Compound; System; Functional; Remark; EB(O 1s, with defect) − EB(O 1s, same atom without defect) [eV]
amorphous ZrO₂ film on amorphous Al₂O₃; "O atom (bonded to 3 Al at 1.72 to 1.82 Å; 2.3 Å from the defect's centre; 2.6 Å into the amorphous Al2O3 from the interface) at an O vacancy (charge 0; 4.2 Å into the amorphous Al2O3 from the interface) in a stack"; r2SCAN ΔSCF on HSE06 geometries; "atoms' shifts narrowly missed their lab check; one small model of the interface"; 0.00